Simulation summary

fluorinated MgO(111), with 13.1 bridging F per nm², recoil ejection of MgF3 from the surface, kick along the outward normal to the entire MgF3 group with the ligands it shares with neighbours, 3 Mg–O and 6 F–Mg surface bonds, Mg 0.96 Å beneath the top atom, cell area 0.91 nm², 0 K / r2SCAN+rVV10 on r2SCAN geometries (remark: not checked against measurements) / unrelaxed removal energy of neutral MgF3 (all atoms fixed): 15.35 eV
bixbyite indium sesquioxide [Ia-3, cubic], Zn on the In site next to N on the O site, charge +3, spin 1/2, on the In site with 6 O at a mean 2.19 Å, about C1 symmetry, nucleus: In with 6 O at 2.11 to 2.29 Å, 3.1 Å from the atom with the most spin / r2SCAN on HSE06 geometries (remark: the isotropic part lacks core polarization) / isotropic hyperfine coupling constant a_iso for ¹¹⁵In: 103 MHz / axial component of the ¹¹⁵In hyperfine tensor, (A∥ − a_iso)/2: 6.20 MHz
diffusion of the interstitial B along the coincidence interface of Al3Sc(111) with O-terminated α-quartz SiO2(0001), 3:4 coincidence cell, rotation angle 30°, SiO2 strained by 1.7% and 1.7% / RPBE (remark: the same calculation in r2SCAN missed its lab check; an idealized interface; some host atoms leave their sites in the lowest form; may depend on the cell's width; depends on the coverage, as the displaced atoms near their own image; a lower structure may exist) / migration energy barrier in the [10-1] direction: 1.65 eV / migration energy barrier in the [-12-1] direction: 1.65 eV / minimum migration barrier over directions, relative to the bulk value: 0.08 eV / migration barrier in the easiest direction minus the bulk's, plus the segregation energy: -1.71 eV
a-InZnO (In:Zn = 1:2), O atom (bonded to 4 Zn; 3.12 Å from the defect) at an O vacancy (charge 0; the missing O was bonded to 1 In and 2 Zn; nearest metals Zn at 1.6 Å, Zn at 1.6 Å, In at 1.9 Å, Zn at 3.3 Å and Zn at 3.4 Å) / r2SCAN (remark: not checked against measurements; a learned potential made the glass; with the core hole its sign may differ) / initial-state O 1s core-level binding energy shift relative to the O average in the defect-free film: 0.23 eV / initial-state oxygen 1s core-electron binding energy minus that of the same atom without the defect: -0.02 eV
reaction Ni(iPr-amd)2* → Ni(iPr-amd)* + iPr-amd* on Ni/Si-terminated NiSi(111) precovered with 0.6 iPr-amd per nm², 1.54 nm² cell, iPr-amd: N,N'-diisopropylacetamidinate / harmonic transition-state theory on RPBE//rev-vdW-DF2 (remark: the surface itself rearranges; the layer rearranges into a higher form than its reference, and a lower one may exist; DFT didn't follow the whole path; may be too fast, as any rise to the separated fragments isn't counted) / log10 of the reactive sticking probability at 300 °C, assuming no blocking by the layer: -35.8
deposition of solid W from one W(C6H6)2(g) and 3 NH3(g), releasing 9/2 C2H4(g) and 3 HCN(g) / RPBE//rev-vdW-DF2 (remark: this method missed its lab check, putting depositions too far uphill) / electronic energy of reaction: 3.64 eV / thermodynamic driving force as ΔG of reaction at 200 °C, each gas at 1 bar: 0.05 eV / thermodynamic driving force as ΔG of reaction at 300 °C, each gas at 1 bar: -0.61 eV / thermodynamic driving force as ΔG of reaction at 400 °C, each gas at 1 bar: -1.26 eV
the product complex of the gas-phase ligand exchange InF3 + SiH2Cl2 → InHF2 + SiHCl2F, singlet / PW6B95-D3(BJ)//ωB97X-D3(BJ) (remark: not checked against measurements) / 298 K enthalpy referenced to the isolated reactants: -167.7 kJ/mol
Ga on As's site near the interface of Al2O3 on cation-terminated In0.5Ga0.5As(001), 7.9 Å into the In0.5Ga0.5As from interface 2, the lower cation-terminated (001) face of In0.5Ga0.5As against Al2O3, at a site bonded to 2 Ga + 2 In / HSE06 (remark: one site in one model; one charge is only metastable; this method missed its lab check) / ε(-1/-2) − E_VBM, a-Al2O3: 2.64 eV / thermodynamic transition level (-1/-2), energy below the conduction band minimum of amorphous Al2O3: 2.79 eV
GaMe3 adsorbed on Ge(111), with one H on each top Ge atom, associative (non-dissociative) adsorption at 0.80 nm⁻² / r2SCAN+rVV10 (remark: not checked against measurements) / ΔE_ads (negative means binding): -0.41 eV
Ti2CN [I4_1/amd, tetragonal], vacancy-mediated migration of Re, ordered-alloy cell, substitutional defect at Ti as a complex with a Ti monovacancy / r2SCAN / QB(Re, TS) from Bader charge analysis: 1.46 e / magnetic moment of Re at the transition state: 0 μB / relaxation volume at the saddle point: 4.6 Å^3 / minimum Re-N distance at the transition state: 1.87 Å / minimum Re-C distance at the transition state: 2.13 Å
low-cristobalite SiO2(101) carrying 4.9 single (Q³) SiOH groups per 100 Å², reaction O-GaMe2* + N2O → O-GaMe(OMe)* + N2 (oxidant's insertion; following O-H* + GaMe3 → O-GaMe2* + CH4; the grafted Ga is bonded to one O and one OH of the surface), computational cell spanning 1.63 nm^2 / transition-state theory on HSE06-D3(BJ)//r2SCAN+rVV10 (remark: not checked against measurements) / log10(r/s⁻¹) per free site from the gas at 1 Torr and 100 °C: -24.7 / log10(r/s⁻¹) per free site from the gas at 1 Torr and 200 °C: -18.8 / log10(r/s⁻¹) per free site from the gas at 1 Torr and 300 °C: -15.0 / log10(r/s⁻¹) per free site from the gas at 1 Torr and 400 °C: -12.3 / log10 k for the surface reaction of the adsorbed reactant (k in s⁻¹, 100 °C): -18.0 / log10 k for the surface reaction of the adsorbed reactant (k in s⁻¹, 200 °C): -11.5
aluminum trifluoride, primary Al recoil, α-AlF3, 6 F neighbours, 176-atom supercell at 0 K, PKA direction [1 -0.14 -0.86 -0.18], 22° from the closest bond direction, impact parameter 0.5 Å with the F atom 4.1 Å ahead, single trajectory at E_PKA = 56.3 eV / r2SCAN molecular dynamics / excess potential energy over the defect-free crystal at t = 35.99 fs: 29.49 eV / excess potential energy over the defect-free crystal at t = 54.38 fs: 35.18 eV / excess potential energy over the defect-free crystal at t = 81.07 fs: 36.47 eV / excess potential energy over the defect-free crystal at t = 122.58 fs: 33.40 eV / excess potential energy over the defect-free crystal at t = 181.69 fs: 27.23 eV / excess potential energy over the defect-free crystal at t = 271.8 fs: 23.02 eV
BP (F-43m) with Sn on 3.12% of the B sites (1.3×10²¹ cm⁻³), periodic array of neutral dopants, at the undoped r2SCAN lattice, no spin-orbit coupling / TASK on r2SCAN geometries (remark: not checked against measurements) / penetration of the Fermi level into the conduction band of the impurity-free host with as many electrons in a uniform positive background: 0.318 eV
beta-silicon nitride, Ge on the Si site next to C on the Si site, charge -1, spin 1/2, about C1 symmetry, nucleus: N with 2 Si at 1.63 Å, 2.45 Å from the atom with the most spin / DD-PBE0 on HSE06 geometries / isotropic hyperfine parameter A_iso of ¹⁴N: 17.7 MHz / dipolar hyperfine coupling T of ¹⁴N (A∥ = A_iso + 2T): 1.42 MHz / ¹⁴N quadrupole coupling constant e²qQ/h: 0.89 MHz / N↑ − N↓ in the atom's Voronoi cell: 0.034 electrons
reaction MoO2(acac)2(g) + 4/3 BH3(g) → Mo(s) + 4/3 BH2OC(CH3)(CHC(CH3)(O))(g) + 10/3 CO(g) + 3 H2(g), acac: acetylacetonate / CCSD(T) with measured sublimation enthalpies / ΔH_rxn(298 K): 1.13 eV
rutile GeO2 [P42/mnm], interstitial Sb, in the lowest form on its migration path / HSE06 (remark: a rival form or path lies close; not checked against measurements) / lowest principal value of the force dipole tensor at defect charge q = +3, Fermi level at the top of the valence band (positive when it dilates the crystal): 41.6 eV / median eigenvalue of Pij for q = +3 and EF = Ev (positive = lattice expansion): 52.0 eV / largest principal value of the elastic dipole tensor in charge state +3 with the Fermi level at the VBM (positive for lattice expansion): 55.6 eV